Simulation summary

loss of one H atom from adsorbed NH3 to the Mo(321) surface, leaving NH2* and H*, at a carbon precoverage of 9.0 atoms per nm², 1.11 nm² of surface per periodic cell by r2SCAN+rVV10//rev-vdW-DF2 (remark: the same calculation in rev-vdW-DF2 missed its lab check on clean surfaces' barriers; the surface itself rearranges; the layer rearranges into a higher form than its reference, and a lower one may exist; the search may have missed a lower arrangement of the layer; may include a further rebuilding of the surface) → reverse activation barrier from the separately adsorbed products 1.69 eV